DFT results

LiTiTe2 (P-3m1) / r2SCAN / electrons per atom (filled shells, Ti 3d) 2.8 / band centre from the Fermi level (filled shells, Ti 3d) -2.19 eV / electrons per atom (filled shells, Te 5s) 1.8 / band centre from the Fermi level (filled shells, Te 5s) -11.63 eV / electrons per atom (filled shells, Te 5p) 4.7 / band centre from the Fermi level (filled shells, Te 5p) -3.26 eV
C14H20O2 (P-1) / r²SCAN+rVV10 / nearest neighbours (H–O) 1.02 Å / nearest neighbours (C–H) 1.08 Å / nearest neighbours (C–O) 1.24 Å / nearest neighbours (C–C) 1.38 Å
RbGd2CuSeS3 (Cmcm) / r2SCAN / mean Bader charge (Rb) 0.81 e / mean Bader charge (Gd) 1.91 e / mean Bader charge (Cu) 0.41 e / mean Bader charge (Se) -1.10 e / mean Bader charge (S) -1.31 e
barium rhodium iodide Ba4RhI4 (C2/m) / r²SCAN+rVV10 / electrons per atom (filled shells, Ba 5p) 6.0 / band centre from the Fermi level (filled shells, Ba 5p) -14.61 eV / electrons per atom (filled shells, Rh 4d) 9.1 / band centre from the Fermi level (filled shells, Rh 4d) -1.96 eV / electrons per atom (filled shells, I 5p) 5.7 / band centre from the Fermi level (filled shells, I 5p) -4.62 eV
FePt2 (Immm) / r2SCAN / site moments (Fe) 3.38 μB / site moments (Pt) 0.33 μB
Ti-Ni-Rh-Ga compound TiNiRhGa (I-4m2) / r2SCAN / bulk modulus 199 GPa
V3Mo2Ru (Cmmm) / r2SCAN / shear modulus 103 GPa / Young's modulus 272 GPa / Poisson ratio 0.32 / density 8.84 g/cm³ / hydrostatic bulk modulus 251 GPa / universal anisotropy index 0.51
Zn3V2Si4O14 (C2/c) / r²SCAN+U / mean Bader charge (Zn) 1.38 e / mean Bader charge (V) 1.96 e / mean Bader charge (Si) 3.33 e / mean Bader charge (O) -1.53 e
LiYP4O12 (C2/c) / r2SCAN / bulk over shear modulus 1.60 / longitudinal sound speed 5.97 km/s / transverse sound speed 3.48 km/s / mean sound speed 3.86 km/s / Debye temperature 498 K / minimum lattice thermal conductivity 1.4 W/(m K)
lanthanum tin antimonide La8Sn3Sb3 (C2) / r²SCAN+rVV10 / formation energy -1.14 eV/atom
stannite Cu2CoSnSe4 / r2SCAN / hole mass (in the ab plane) 0.89 m_e / hole mass (along c) 0.53 m_e
La-Ru-Ga compound La3Ru2Ga3 (C2/m) / r2SCAN / nearest neighbours (Ru–Ga) 2.52 Å / nearest neighbours (La–Ru) 2.64 Å / nearest neighbours (La–Ga) 3.23 Å / nearest neighbours (Ga–Ga) 3.38 Å
Mg-Rh-Ga compound Mg3Rh3Ga2 (Immm) / r2SCAN / reflectance (450 nm) 47 % / reflectance (550 nm) 54 % / reflectance (633 nm) 56 % / reflectance (650 nm) 56 %
palladium vanadium selenide PdVSe5 (Cmcm) / r²SCAN+rVV10 / nearest neighbours (Pd–Se) 2.51 Å / nearest neighbours (V–Se) 2.51 Å
CaScS2F (P4/nmm) / HSE06 / computed band gap 1.02 eV
thulium chromium sulfide Tm2CrS4 (Pca21) / r2SCAN / net moment without 4f moments 0.00 μB per formula unit